Simulation summary

Al(CH3)I* dissociation to Al(CH3)* + I* at the (110) surface of molybdenum by r2SCAN+rVV10//rev-vdW-DF2 (remark: the same calculation in rev-vdW-DF2 missed its lab check; an adsorbate has partly split; a pose with a barely broken bond is lower; an earlier saddle may be higher) -> activation energy from the adsorbed reactant 0.01 eV
NbAs in I4_1md, tetragonal, free-standing 0.59 nm thick (001) film, thickness: 4 atomic layers, termination: asymmetric (Nb on top), top-side adsorbate: ordered Cl at 8.3 atoms/nm², temperature: 300 K, transport axis: in-plane <100> with the lower conductance by DFT (r2SCAN) (remark: not checked against measurements) -> conductance per unit width in the ballistic limit (Fermi energy shifted by -0.2 eV) 3.19 G₀/nm, conductance per unit width in the ballistic limit (Fermi energy shifted by -0.1 eV) 2.55 G₀/nm, conductance per unit width in the ballistic limit (Fermi energy shifted by +0.1 eV) 1.98 G₀/nm, conductance per unit width in the ballistic limit (Fermi energy shifted by +0.2 eV) 1.95 G₀/nm
O_i defect in amorphous In-Zn oxide, cation ratio In:Zn = 5:1, at a site where it rests at charge 0 as a peroxide ion, with O bonded to In at 2.19 Å, In at 2.26 Å, In at 2.37 Å, and O bonded to In at 2.18 Å, Zn at 2.20 Å, In at 2.23 Å by DFT (r2SCAN) (remark: a learned potential made the glass; not checked against measurements, and a related check on crystals missed; the RPA puts such levels lower in energy; one site in one model) -> transition level (0/-2) below Ec 0.42 eV
amorphous InGaZnO4 with a low mass density of 4.75 g cm⁻³, O atom (bonded to 1 In, 1 Ga and 1 Zn at 1.78 to 2.06 Å), pristine, quenched model 1 by r2SCAN with semicore states (remark: such values missed their lab check; a learned potential made the glass) -> C_Q (e²qQ/h) of ¹⁷O 4.60 MHz
SiMeCl3 adsorbed on bare Rh(111), non-dissociative adsorption, θ = 1.01 nm⁻² by r2SCAN+rVV10 (remark: this method missed its lab check; at best metastable, as a reacted form is lower in r2SCAN+rVV10) -> E_ads (negative for stable adsorption) -0.84 eV
amorphous SiO2 with 4.1 OH per nm², MoF6 adsorbed on a full inhibitor layer of bis(dimethylamino)dimethylsilane (bound by SiMe2(NMe2)2 + H* → SiC4H12N* + C2H7N; 2.1 per nm²), 1.45 nm² cell by transition-state theory on HSE06-D3(BJ)//r2SCAN+rVV10 (remark: not checked against measurements; its electronic state is in doubt; one patch of a glass that a learned potential made; the slab has a lower form; with estimated vibrations) -> molecular desorption activation energy from the local Arrhenius slope at 400 °C 0.36 eV, log10(k_des/s⁻¹) for molecular desorption at 250 °C 11.8, log10(k_des/s⁻¹) for molecular desorption at 400 °C 12.6, log10(k_des/s⁻¹) for molecular desorption at 550 °C 13.1
second intermediate that forms as water, with the help of H3PO4, splits the Si–N bond of the silicon nitride model cluster Si(NH2)2F-NHSiH3 in aqueous solution, 3 further explicit waters, etchant at 1 mol/L, associative path; at this point: adduct by B3LYP-D4/C-PCM -> Si-N bond distance (bond to the leaving group) 1.710 Å, new Si–O bond length 1.658 Å, angle between the newly formed bond and the leaving-group bond 123 degrees
dissociation of adsorbed HCO into CH* and O* on Si-terminated t-MoSi2(112) (tetragonal) by harmonic transition-state theory on optB88-vdW//rev-vdW-DF2 (remark: the same calculation in rev-vdW-DF2 missed its lab check on barriers; the surface itself rearranges) -> log10 of the backward rate constant in site⁻¹ s⁻¹ at 300 °C and unit coverages -6.5